When a (100)-oriented Hf2TiMoSi2 surface (No. 11) (d_slab = 13.8 Å) is calculated with r2SCAN+SOC, the work function is 3.2 eV.
We ran r²SCAN on a (10-10)-oriented SrPd2In surface (No. 194) (d_slab = 4.0 Å) (remark: doubtful) and found that its work function is 2.9 eV.
When a two-dimensional structure of HfZrS2Te2 is calculated with r²SCAN, the work function is 5.0 eV.
We ran HSE03 on a (100)-oriented V7W2Mo2 surface (No. 12) (d_slab = 10.8 Å) and found that its work function is 3.4 eV.
When a (100)-oriented PtAg2 surface (No. 10) (d_slab = 13.9 Å) is calculated with r²SCAN, the work function is 4.8 eV.
When a (100)-oriented Hf2Ta3Si4 surface (No. 14) (d_slab = 12.8 Å) is calculated with HISS, the work function is 4.8 eV.
When a (0001)-oriented V2Mo2Al3 surface (No. 166) (d_slab = 12.3 Å) is calculated with PBEsol+SOC, the work function is 4.4 eV.
We ran HSE on a (100)-oriented Ti5ZnGa2 surface (No. 139) (d_slab = 4.0 Å) and found that its work function is 4.0 eV.
When a (100)-oriented RhPt2B surface (No. 59) (d_slab = 5.6 Å) is calculated with r²SCAN (remark: doubtful: the cells may differ in a second way, such as a distortion that only some of them made, so their differences needn't come from the stated change), the work function is 5.3 eV.
When the (100) surface of Mg2Au2Ag3 (C2/m) (13.2 Å film) is calculated with GGA-PBEsol, the work function is 3.7 eV.
We ran LDA on the (110) surface of HfNb2Mo (P4/mmm) (9.1 Å film) and found that its work function is 4.5 eV.
We ran HSE on a (10-10)-oriented Mg2Ag3In surface (No. 164) (d_slab = 16.2 Å) and found that its work function is 3.7 eV.
We ran AM05 on the (110) surface of TiAuAl (I4mm) (4.1 Å film) and found that its work function is 4.1 eV.
We ran GGA-PBEsol on a (100)-oriented RhCo5Ni2 surface (No. 59) (d_slab = 6.0 Å) and found that its work function is 5.1 eV.
When a (11-20)-oriented CoAg3Cu2 surface (No. 156) (d_slab = 8.2 Å) is calculated with GGA-PBEsol, the work function is 4.3 eV.
We ran mTASK on a (100)-oriented BaMoFeP2 surface (No. 119) (d_slab = 7.7 Å) (remark: doubtful) and found that its work function is 2.9 eV.
When a (100)-oriented Sr2Pd2Bi3 surface (No. 12) (d_slab = 5.3 Å) is calculated with GGA-PBEsol (remark: doubtful), the work function is 2.8 eV.
We ran HSE03 on a (10-10)-oriented La3AgAl3Ge2 surface (No. 189) (d_slab = 6.3 Å) and found that its work function is 2.6 eV.
When a (010)-oriented MgNiIn surface (No. 62) (d_slab = 4.3 Å) is calculated with rev-vdW-DF2, the work function is 3.9 eV.
When the (10-11) surface of Pt2Ag (P-3m1) (13.6 Å film) is calculated with optB86b-vdW, the work function is 5.4 eV.
When a (101)-oriented Nb4BSi surface (No. 124) (d_slab = 5.7 Å) is calculated with r²SCAN, the work function is 3.6 eV.
We ran r²SCAN on a (110)-oriented Nb3W2Mo surface (No. 99) (d_slab = 9.0 Å) and found that its work function is 4.5 eV.
When Cr2N (P-31m) is measured, the work function is 3.45 eV (film, ion-plasma coating, glow-discharge cleaned, contact potential difference). We ran HSE12s on a (10-10)-oriented hexagonal Cr2N surface (d_slab = 16.3 Å) and found that its work function is 4.5 eV.
We ran optB88-vdW on the (110) surface of CaLaYAg (P4mm) (5.1 Å film) and found that its work function is 2.9 eV.
We ran r²SCAN on a (110)-oriented TaNbMo2 surface (No. 123) (d_slab = 6.8 Å) and found that its work function is 4.7 eV.
We ran GGA-PBEsol on a (101)-oriented RhPt2 surface (No. 141) (d_slab = 7.6 Å) and found that its work function is 5.5 eV.
We ran LDA on a (110)-oriented TiPdAu surface (No. 107) (d_slab = 9.4 Å) and found that its work function is 4.9 eV.
When a (10-10)-oriented Y3Ni2CuAl3 surface (No. 189) (d_slab = 12.1 Å) is calculated with GGA-PBEsol, the work function is 3.1 eV.
We ran MS-PBEl on a (110)-oriented TaPdZn2 surface (No. 123) (d_slab = 10.1 Å) and found that its work function is 4.4 eV.
We ran GGA-PBEsol on the (0001) surface of MnPt3Sb8 (R-3) (11.1 Å film) (remark: not the ground state) and found that its work function is 4.5 eV.
We ran BEEF-vdW on the (100) surface of Zr2FeSi2 (P4/mbm) (9.2 Å film) and found that its work function is 3.9 eV.
We ran GGA-PBEsol on a (101) slab of Sr2Ag (ca. 10 Å thick, outermost strontium exchanged for lanthanum) and found that its work function is 2.8 eV.